Calculated properties

Within r²SCAN ΔSCF, an O atom (neighbours Ga at 2.11 Å (which has 6 O), In at 2.12 Å (5 O), In at 2.18 Å (5 O), In at 2.31 Å (4 O); 3.44 Å from the defect) at an O vacancy holding one H (charge -1; as H on metal; the missing O was bonded to 2 In and 1 Ga; nearest metals In at 1.6 Å, Ga at 1.8 Å, In at 2.2 Å, In at 3.5 Å and In at 3.5 Å) in amorphous In-Ga-O with In:Ga = 2:1 (remark: not checked against measurements; a learned potential made the glass; it may ionize in a larger cell; metals trap two of the electrons, and in HSE06 such forms are almost never as stable as charge +1; without the cell's charged background, about 0.2 eV higher per unit of positive charge) is found to have an O 1s XPS binding energy shift vs. the mean over O atoms in the defect-free film of -0.27 eV. Within RPBE ΔSCF on r²SCAN+rVV10 geometries, an O atom (in C4CrO4; bonded to C; one of 3 alike) of reacted Cr(CO)6 (split into C4CrO4 (on Ir), CO2 (with O from the slab, with no bond to the surface) and CO (on Ir)) on Ir(111) with one fcc-bound O atom per four top-layer Ir atoms (2×2 periodicity) (coverage 0.98 per nm²) (remark: not checked against measurements; other products may be lower) is found to have an O 1s binding energy shift relative to O bonded to C in gas-phase Cr(CO)₆ (work function of the adsorbate-free surface added) of -2.22 eV. Within PBEsol ΔSCF on r²SCAN geometries, a complex of an O vacancy defect and La at the Hf position in hafnon (HfSiO₄) (charge +1, atom: O with 2 Si at 1.66 to 1.75 Å and 1 Hf at 2.30 Å, 4.2 Å from the defect) (remark: such values missed their lab check) is found to have an O 1s core-level shift (CLS) referenced to the ideal bulk crystal of 1.51 eV. Within HSE06 ΔSCF on r²SCAN geometries, an O atom (of a hydroxyl; neighbours In at 2.16 Å (which has 6 O), In at 2.19 Å (5 O), In at 2.63 Å (6 O); H at 0.978 Å; 0.98 Å from the defect) at two interstitial H from a split H2 (charge 0; as one H on metal and a hydroxyl; the metals nearest to either H are In at 1.9 Å, In at 2.1 Å, In at 2.6 Å, In at 2.6 Å and In at 3.1 Å) in non-crystalline In₂O₃ (remark: a learned potential made the glass; includes a lasting rearrangement of the glass) is found to have an O 1s XPS binding energy shift vs. the mean over O atoms in the defect-free film of 1.35 eV. An O atom (bonded to 1 H at 0.97 Å and 3 Hf at 2.19 to 2.37 Å; bonded to the added H; 1.1 Å into the amorphous HfO2 from the SiO2/HfO2 interface nearest the channel's lower face) at interstitial H (charge +1; 1.2 Å into the amorphous HfO2 from the SiO2/HfO2 interface nearest the channel's lower face) in a stack of HfO₂/SiO₂ gate stack on Si(110) was studied in HSE06 ΔSCF (remark: atoms' shifts narrowly missed their lab check; one small model of the interface), where its ΔE_B(O 1s) relative to the same atom in the defect-free system equals 2.63 eV. An O atom (of a hydroxyl; neighbours Ga at 1.94 Å (which has 4 O), In at 2.13 Å (6 O); H at 0.984 Å; 0.98 Å from the defect) at interstitial H (charge -1; as a hydroxyl; nearest metals Ga at 2.5 Å, In at 2.6 Å, Ga at 2.8 Å, In at 2.9 Å and Ga at 2.9 Å) in amorphous In-Ga-O with In:Ga = 1:2 was studied in LAK ΔSCF on r²SCAN geometries (remark: a learned potential made the glass; metals trap two of the electrons, and in HSE06 such forms are almost never as stable as charge +1; includes a lasting rearrangement of the glass; without the cell's charged background, about 0.2 eV higher per unit of positive charge), where its O 1s XPS binding energy shift vs. the mean over O atoms in the defect-free film equals 0.59 eV.